Computed values

When Sc5SnS4 (I4/m) is calculated with r2SCAN meta-GGA, the 3d-projected electron count per Sc site in the occupied bands is 1.9, the band center ε_3d − EF of occupied Sc states is -3.31 eV, the 5s-projected electron count per Sn site in the occupied bands is 1.4, the band center ε_5s − EF of occupied Sn states is -8.10 eV, the 5p-projected electron count per Sn site in the occupied bands is 3.4 and the band center ε_5p − EF of occupied Sn states is -2.30 eV. We ran r2SCAN meta-GGA on SrCaZn (P4/mmm) and found that its L* is 88, its CIE 1976 a* coordinate is -3, its CIELAB b* is 15 and its chroma (C*ab) is 16. When CeGdSbI2 (P3m1) is calculated with r2SCAN+rVV10, the V/N is 36.8 Å^3/atom. We ran r2SCAN meta-GGA on Zr2RuPt5 (Pbam) and found that its ΔEf is -0.99 eV atom⁻¹.